At the r2SCAN level, an O atom (bonded to 2 In and 1 Ga at 1.83 to 2.20 Å) in amorphous In-Ga-Zn oxide (In:Ga:Zn = 1:3:2) (defect-free, quenched sample 8) (remark: such values missed their lab check; a learned potential made the glass) shows an oxygen-17 quadrupolar coupling C_Q of 3.49 MHz and an EFG tensor asymmetry of 0.42.
At the harmonic transition-state theory on optB88-vdW//rev-vdW-DF2 level, the bond-breaking step CH3CH2OH* → CH2CH2OH* + H* on oxygen-precovered molybdenum (110), 10.7 O nm⁻² (1.12 nm² surface supercell) (remark: the same calculation in rev-vdW-DF2 missed its lab check on clean surfaces' barriers; the layer rearranges into a lower form than its reference; the layer has a lower arrangement that the search missed; the layer rearranges into a higher form than its reference, and a lower one may exist) shows a common logarithm of the rate constant of the back reaction in s⁻¹ per site, at 300 °C and unit coverages of 4.7.
At the rev-vdW-DF2 level, the reaction Ir(MeCp)(cod)* → Ir(cyclo[C(CH2)CHCHCHCH])(cod)* + H* on Ir(111) precovered with 3.7 NH per nm² (1.61 nm² cell, cod: 1,5-cyclooctadiene) (remark: this method missed its lab check on clean surfaces' barriers; the layer has a lower arrangement that the search missed; the search may have missed a lower arrangement of the layer) shows an Ea from the adsorbed reactant of 1.20 eV.
At the PBE0-D3(BJ)/SMD//B3LYP-D4 level, the B-O bond-breaking reaction of water with the borosilicate glass model BF2-OSi(OH)3 in aqueous solution (aided by H3PO4) (plus 3 explicit H2O, etchant conc. 1 M, proceeding associatively) (remark: this method missed its lab check; a deeper minimum may come first, from which it would be higher) shows a Gibbs energy of activation at 25 °C taken as the largest increase from the reactants or any preceding minimum of 47.8 kJ/mol and a log10 of the Eyring rate constant per bond (s⁻¹) at 25 °C and 1 M etchant of 4.4.
According to ωB97M-V//ωB97X-D3(BJ), gaseous Co(CO)2(NO)(NCMe) (name: (acetonitrile)dicarbonyl(nitrosyl)cobalt) (remark: not checked against measurements; spin-contaminated) has an E(neutral) − E(anion) at the optimised anion geometry (weakly bound fragments) of 2.40 eV.
At the HISS level, interstitial O near the interface of amorphous HfO2 on amorphous SiO2 (4.0 Å into the amorphous SiO2 from interface 1, bonded to 2 O at charge +2, bonded to 3 Hf at charge -2) (remark: one site in one model; shallow levels aren't counted; the defect moves or rebonds away from this site; its depth differs with its charge) shows a thermodynamically stable charge state with EF at the valence band maximum of amorphous HfO2 of 2 e and a stable charge state at the CBM of amorphous HfO2 of -2 e.
According to rev-vdW-DF2, CH3OH(ads) on Rh(111) with an initial EtCp coverage of 1.9 per nm² (1.57 nm² surface supercell) (remark: this method missed its lab check on clean surfaces; the clean surface's cell may differ in width; it binds differently on the clean surface) has a ΔE_ads relative to the clean surface (positive = weaker adsorption) of 0.06 eV.
According to PBEsol ΔSCF on HSE06 geometries, a Hf atom (bonded to 1 H at 1.90 Å and 7 O at 2.00 to 2.73 Å; bonded to the added H; 1.1 Å into the amorphous HfO2 from the interface) at interstitial H (charge -1; 0.2 Å into the amorphous HfO2 from the interface) in a stack of amorphous HfO2/amorphous Al2O3 heterostructure (remark: atoms' shifts narrowly missed their lab check; one small model of the interface; includes a wider rearrangement of the stack; the frozen core made Hf's shifts 21% too large in test molecules) has a Hf 4f BE shift (reference: mean peak position inside the amorphous HfO2, defect absent) of -0.19 eV, a hafnium 4f chemical shift excluding final-state screening, referred to the average photoemission line inside the amorphous HfO2 film without the defect of -0.22 eV and a Hf 4f CLS, screening part (ref. mean line inside defect-free a-HfO2) of 0.03 eV.
According to rev-vdW-DF2, the reaction TiCpCl3* → TiCpCl2* + Cl* on Si-terminated C54-TiSi2(111) precovered with 17.6 Ti per nm² (1.36 nm² surface supercell) (remark: this method missed its lab check on clean surfaces' barriers) has an Ea,app (from the gas-phase reactant) of -4.48 eV.
According to r2SCAN, an O atom (bonded to 2 Ga and 1 Zn; 3.32 Å from the defect) at interstitial H (charge -1; as H on metal; nearest metals Ga at 1.6 Å, Ga at 2.7 Å, Ga at 2.9 Å, Zn at 3.2 Å and Zn at 3.4 Å) in amorphous oxide with a metal composition of In:Ga:Zn = 1:2:1 (remark: not checked against measurements; a learned potential made the glass; usually not the lowest form at this charge; without the cell's charged background, about 0.2 eV higher per unit of positive charge; with the core hole its sign may differ) has an initial-state O 1s core-level binding energy shift relative to the O average in the defect-free film of 0.33 eV and an O 1s binding energy shift without final-state effects, relative to the same atom in the absence of the defect of 0.01 eV.
According to r2SCAN, a Zn atom (bonded to 3 O; to 4 O without the defect; 2.29 Å from the defect) at an O vacancy holding two H (charge 0; as two H on metals; the missing O was bonded to 4 Zn; nearest metals Zn at 1.7 Å, Zn at 2.0 Å, Zn at 2.1 Å, Zn at 2.6 Å and In at 3.1 Å) in amorphous In-Zn-O with In:Zn = 1:5 (remark: such values missed their lab check; a learned potential made the glass) has a ⁶⁷Zn quadrupole coupling constant (C_Q) of 49.1 MHz and an EFG tensor asymmetry of 0.36.
At the r2SCAN+rVV10 level, ferroelectric orthorhombic (Pca2_1) Hf0.5Zr0.5O2(111) sandwiched between short-circuited Pt(111) electrodes (6 cation planes thick, ordered alloy, fcc Pt strained to fit the film, abrupt single-domain model, polarization counted from cubic fluorite, with Si in place of all the outermost cations at its top interface, polarized toward the top interface) (remark: not checked against measurements; an electrode reconstructed) shows an out-of-plane polarization at the film center normalized to the bulk value of 86 %.
According to PBE0-D4//rev-vdW-DF2, Ru(GeCl3)2(CO)4(s) (molecular solid, space group: P21/c, formula units per primitive cell: 2) (remark: the same calculation in rev-vdW-DF2 missed its lab check on differences between like compounds) has a static sublimation energy without vibrational contributions of 120.9 kJ/mol, a molar enthalpy of sublimation at T = 298 K of 115.1 kJ/mol and a change in D4 dispersion energy on sublimation (static, gas minus crystal) of 124.4 kJ/mol.
At the PBEsol ΔSCF on r2SCAN+rVV10 geometries level, an O atom (bonded to C and Hf; O-C 1.40 Å, O-Hf 1.93 Å) of intact adsorbed Hf(OiPr)4 on amorphous Al2O3 with a surface OH density of 7.2 nm⁻² (coverage 0.45 × 10¹⁴ cm⁻²) (remark: not checked against measurements; one small patch, and a learned potential made the glass; the surface is metastable, as it has a lower form) shows a core-level O 1s binding-energy shift (relative to O bonded to C and Hf in gaseous Hf(OiPr)4) of -0.50 eV.
According to r2SCAN+rVV10, the band of the antisymmetric N-C stretch of CH3 bonded to N (mixed with the rock of CH3 bonded to N; 3 modes per cell) at the reacting site after the step Hf-O-H* + Zr(NMe2)4 → Hf-O-Zr(NMe2)3* + HNMe2 (earlier: HfCl4 binds at O-H and loses Cl as HCl, then H2O replaces the grafted group's Cl with OH, releasing HCl (three times)) on OH-terminated α-cristobalite SiO2(101) with 4.9 single Si-OH groups per nm² (1.6 nm² supercell) (remark: not checked against measurements; the product may have lower forms) has an IIR per cell (E ⊥ surface) of 30 km/mol.
At the rev-vdW-DF2 level, SiH3N(CH3)2* → SiH2N(CH3)2* + H* on Ni/Si-terminated NiSi(111) with 3.5 preadsorbed N(CH3)2 per nm² (1.16 nm² surface supercell) (remark: this method missed its lab check on clean surfaces' barriers; an adsorbed state may be short-lived; the barrier may be far too high, as the path may not begin at the reactant's lowest pose; getting through the layer probably has a higher barrier) shows an Ea from the adsorbed reactant of 0.46 eV.
At the DD-PBE0 on HSE06 geometries level, the complex formed by Si substituting for Ga and Mn substituting for Ga (Si_Ga–Mn_Ga) in hexagonal gallium mononitride (charge +1, spin 2, about Cs symmetry, nucleus: Ga with 4 N at 1.93 to 2.01 Å, 3.13 Å from the atom with the most spin, mean of 2 alike) (remark: the isotropic part lacks core polarization) shows a Fermi contact term for ⁶⁹Ga of 12.1 MHz and a Ga-69 dipolar hyperfine constant A_dip (A∥ = A_iso + 2A_dip) of 0.75 MHz.
At the HSE06 ΔSCF on r2SCAN+rVV10 geometries level, a Cl atom (bonded to Mo, and to La of the surface) of intact adsorbed MoO2Cl2 on bare hexagonal La2O3(0001) surface (coverage 0.83 × 10¹⁴ cm⁻²) (remark: its lab check passed, but had no case like this; a little less sure, as it converged slowly) shows a binding energy Eb of the chlorine 2p3/2 level with respect to the vacuum level of the surface without adsorbates (calibrated to one measured line) of 203.30 eV.
According to r2SCAN, an added La atom in a-GeO2 (q = +1 e, Fermi level in mid-gap, arithmetic mean over the global-minimum sites of the cells) (remark: not checked against measurements; a learned potential made the glass) has a solution energy referenced to bulk La of -6.69 eV and a solution energy referenced to the isolated La atom of -10.62 eV.
According to r2SCAN, cubic zinc-blende Al0.67Sc0.33N with 4.17% of the cations substituted by Mg and 4.17% by Ti (σ = 0, single SQS configuration, Al28Sc16Ti2Mg2N48) (remark: not checked against measurements) has an energy relative to the wurtzite phase of 113.5 meV per formula unit.
According to r2SCAN molecular dynamics, a recoil event initiated on the silicon sublattice of disilicon dinitride oxide (in sinoite (c < b < a), an atom bonded to 3 N and 1 O in a 200-atom cell at 0 K, recoiling along [-1 0.3 -0.33], 23° off-bond, 0.6 Å from the O atom 1.5 Å ahead, one 32.6 eV recoil event) has a recoil atom kinetic energy after 37.58 fs of 1.41 eV, a recoil atom kinetic energy after 55.86 fs of 0.72 eV, a recoil atom kinetic energy after 82.77 fs of 0.24 eV, a recoil atom kinetic energy after 124.73 fs of 0.11 eV, a recoil atom kinetic energy after 185.21 fs of 0.11 eV and a recoil atom kinetic energy after 276.43 fs of 0.23 eV.
At the r2SCAN level, a monolayer of HfOCl2 isostructural with NbOI2 (paraelectric reference structure, lattice constants of the ferroelectric phase) (remark: not checked against measurements; it has no polar well) shows a relative energy (polar phase set to zero) of 0.0 meV per 8-atom cell.
At the r2SCAN level, orthorhombic zirconium disilicide (Cmcm) (C49 structure, axes c < a < b, in tension along [001], other stresses relaxed) (remark: past the first instability in r2SCAN) shows an E_strain at tensile strain ε = 25% of 463.5 meV atom⁻¹ and an E_strain at tensile strain ε = 27.5% of 530.2 meV atom⁻¹.
At the HSE06 on r2SCAN geometries level, CdTe (F-43m) with P on 3.12% of the Te sites (4.5×10²⁰ cm⁻³) (periodic array of neutral dopants, at the undoped r2SCAN+rVV10 lattice, no spin-orbit coupling) (remark: not checked against measurements) shows a Fermi level depth below the valence band maximum (undoped host, rigid-band approximation, same hole concentration) of 0.131 eV and a g(EF) of the undoped host in the rigid-band model at equal hole concentration of 5.2e+21 per eV per cm³.
According to PBEsol ΔSCF on r2SCAN geometries, an added N atom (bonded to 1 Si at 1.67 Å and 1 Ti at 1.72 Å with an angle of 157°; 2.1 Å into the amorphous SiO2 from the electrode's outer plane) at N on O's site (2.1 Å into the amorphous SiO2 from the electrode's outer plane) in a stack of a-HfO2/a-SiO2 between TiN(001) electrodes with 1.7 extra O atoms per nm² (remark: atoms' shifts narrowly missed their lab check; one small model of the interface; the stack has a lower, rebuilt form) has a Fermi-level-referenced N 1s binding energy (calibrated with one measured line) of 395.45 eV, a N 1s core-electron binding energy (CEBE) minus its mean inside the electrode without the defect of -1.95 eV, a N 1s ΔBE (initial-state part, ref. mean BE inside the electrode without the defect) of -2.44 eV and a screening contribution to the N 1s binding-energy shift, referenced to the average inside the electrode of the defect-free stack of 0.49 eV.
According to RPBE on r2SCAN geometries, solute Au atoms in cubic trinickel silicide (Pm-3m) (rich limits from the elemental reference phases or the onset of spontaneous vacancy formation, neglecting secondary compound phases) (remark: not checked against measurements) has an equilibrium interstitial diffusion activation energy Q in the Ni-rich limit, measured from its lowest-energy site of 4.42 eV and an equilibrium interstitial diffusion activation energy Q in the Si-rich limit, measured from its lowest-energy site of 4.78 eV.
At the HSE06 level, the F-decorated dangling bond on an N atom bonded to two Ga and one Al near the interface between Al2O3 and the Al0.25Ga0.75N(0001) substrate (depth 1.3 Å in the Al0.25Ga0.75N, N-polar (000-1) face against Al2O3, interface 2) (remark: one site in one model) shows a spin-only total magnetic moment of the supercell, charge state 0 of 0.00 μB, a shortest bond length of the F atom, to N, charge state 0 of 1.443 angstrom and an IAO partial charge on F (charge state 0) of -0.20 e.
According to r2SCAN-D4/SMD//B3LYP-D4 with 12 explicit outer waters, the uptake of one C4H6O6 by [TeO(OH)5]⁻ in water, releasing 2 H2O and forming [Te(C4H3O6)(OH)4]⁻ (ligand, in any protonation state: L-tartrate) (remark: not checked against measurements, and ωB97M-V/SMD's mean absolute error on binding constants is 2.5 log units) has a logarithm of the equilibrium constant (log_10 K) at 25 °C of 5.2.
According to HSE06 on r2SCAN geometries, a Ga atom (bonded to 4 O at 1.81 to 1.89 Å) in amorphous In-Ga-Zn oxide (In:Ga:Zn = 3:1:1) (defect-free, quenched sample 5) (remark: such values missed their lab check; a learned potential made the glass; the sign means little, as η is near 1) has a C_Q(⁷¹Ga) of 14.4 MHz.
At the HSE06 on r2SCAN geometries level, heavily Al-doped diamond (Fd-3m, doping concentration 2.8 × 10²¹ cm⁻³, 1.56% of C lattice sites) (periodic dopants in charge state q = 0, undoped lattice parameters from r2SCAN, w/o SOC) (remark: not checked against measurements; unreliable, as the coarse k-mesh may polarize the carriers falsely; its carriers are neither clearly free nor bound) shows a magnetic moment per impurity atom of 0.81 μB, an Al magnetic moment of 0.08 μB and a magnetic moment on the nearest neighbors of Al of 0.26 μB.
At the HSE06 on r2SCAN geometries level, an In atom (bonded to 5 O; 2.54 Å from the defect) at an O vacancy (charge +2; the missing O was bonded to 1 In and 2 Ga; nearest metals Ga at 1.7 Å, Ga at 2.0 Å, In at 2.5 Å, Ga at 3.0 Å and Ga at 3.0 Å) in amorphous In-Ga-O with In:Ga = 1:2 (remark: such values missed their lab check, which had only other elements; a learned potential made the glass) shows a C_Q (e²qQ/h) of ¹¹⁵In of 252 MHz.
According to HSE06 ΔSCF on r2SCAN geometries, a Ga atom (neighbours O at 1.76, 1.78 and 1.80 Å; nearest metal Zn at 3.00 Å; 2.09 Å from the defect) at an O vacancy (charge +2; the missing O was bonded to 2 Ga and 1 Zn; nearest metals Ga at 2.1 Å, Zn at 2.6 Å, Zn at 3.0 Å, Ga at 3.3 Å and Zn at 3.4 Å) in amorphous Ga-Zn-O with Ga:Zn = 1:5 (remark: not checked against measurements; a learned potential made the glass; without the cell's charged background, about 0.2 eV higher per unit of positive charge) has a Ga 2p core-level shift (CLS) from the mean Ga binding energy in the pristine film of 1.31 eV.